DFT results

With DFT-PBEsol, we obtain for Li2AgIn (110) (F-43m) (slab thickness = 6.9 Å) a surface energy per unit area of 0.87 J m-2.
With DFT (LDA), we obtain for ordered InAs0.4Sb0.6 (100) (I-4m2) (slab thickness = 6.9 Å) (remark: doubtful: it includes the strain energy of another functional's geometry) a surface energy per unit area of 0.57 J m-2.
Calculations on Cr3Fe4 (100) (C2/m) (slab thickness = 8.3 Å) with SevenNet-0 (machine-learned potential) yield a surface energy per unit area of 2.41 J m-2.
With DFT-PBE, we obtain for TaReSi4 (100) (C2/m) (slab thickness = 7.9 Å) a surface energy per unit area of 1.96 J m-2.
With DFT-PBE, we obtain for the (100) surface of Ta2AsP (Imm2) (6.8 Å film) a surface energy per unit area of 2.34 J m-2.
Calculations on Ga2Al3P4As (11-20) (R3m) (slab thickness = 3.9 Å) with vdW-DF-C09 (remark: doubtful: it includes the strain energy of another functional's geometry) yield a surface energy per unit area of 0.92 J m-2.
With SevenNet-l3i5 (machine-learned potential), we obtain for RuCoAl4 (11-20) (R-3m) (slab thickness = 8.1 Å) a surface energy per unit area of 1.23 J m-2.
With DFT-PBE, we obtain for ZnSiN2 (11-20) (P3m1) (slab thickness = 6.1 Å) (remark: doubtful: it includes the strain energy of another functional's geometry) a surface energy per unit area of 0.96 J m-2.
With PET-MAD-S 1.6+D3(BJ) (machine-learned potential), we obtain for the (0001) surface of beta-Si3N4 (P63/m) (5.9 Å film) a surface energy per unit area of 3.12 J m-2. When Si3N4 (phase not stated) is measured, the mean surface energy is 1.8 J/m² (clean powder surface).
Calculations on the (001) surface of rutile HfO2 (P42/mnm) (11.2 Å film) with MACE-MPA-0 (machine-learned potential) yield a surface energy per unit area of 1.95 J m-2.
Calculations on NiAgIn4 (100) (I422) (slab thickness = 6.8 Å) with DFT-PBE yield a surface energy per unit area of 0.47 J m-2.
Calculations on PbSn2SSe2 (10-10) (P-3m1) (slab thickness = 10.9 Å) with DFT-PBE yield a surface energy per unit area of 0.35 J m-2.
Calculations on NaAgO2 (100) (C2/m) (slab thickness = 11.2 Å) with MACE-MPA-0 (machine-learned potential) yield a surface energy per unit area of 0.25 J m-2.
With DFT (LDA), we obtain for PbGeO3 (001) (C2/m) (slab thickness = 13.4 Å) (remark: doubtful: it includes the strain energy of another functional's geometry) a surface energy per unit area of 0.49 J m-2.
Calculations on the (11-20) surface of Ga3AlP2As2 (R3m) (5.9 Å film) with DFT-r2SCAN (remark: doubtful: it includes the strain energy of another functional's geometry) yield a surface energy per unit area of 0.89 J m-2.
Calculations on GaBP2 (100) (P-4m2) (slab thickness = 15.8 Å) with DFT-PBE yield a surface energy per unit area of 0.81 J m-2.
Calculations on Mo2Fe (001) (Fmmm) (slab thickness = 6.4 Å) with PW91 (remark: doubtful: it includes the strain energy of another functional's geometry) yield a surface energy per unit area of 3.01 J m-2.
With DFT (LDA), we obtain for InGaAlAs3 (100) (Imm2) (slab thickness = 6.2 Å) (remark: doubtful: it includes the strain energy of another functional's geometry) a surface energy per unit area of 0.84 J m-2.
Calculations on the (110) surface of chalcopyrite AgGaS2 (I-42d) (10.0 Å film) with PBE+D3(BJ) (remark: doubtful: it includes the strain energy of another functional's geometry) yield a surface energy per unit area of 0.60 J m-2.
Calculations on Cu3Al2 (100) (C2/m) (slab thickness = 7.1 Å) with DFT-PBE (remark: doubtful: it includes the strain energy of another functional's geometry) yield a surface energy per unit area of 1.39 J m-2.
Calculations on WGe2 (001) (I4/mmm) (slab thickness = 12.3 Å) with SevenNet-0 (machine-learned potential) yield a surface energy per unit area of 0.13 J m-2.
With EAM (force field), we obtain for C16 Al2Cu (101) (slab thickness = 3.8 Å) a surface energy per unit area of 1.30 J m-2.
With DFT-PBEsol, we obtain for CuAl3 (110) (P4/mmm) (slab thickness = 9.8 Å) a surface energy per unit area of 1.30 J m-2.
With MACE-MPA-0 (machine-learned potential), we obtain for the (100) surface of C54 TiGe2 (Fddd) (5.0 Å film) a surface energy per unit area of 1.38 J m-2.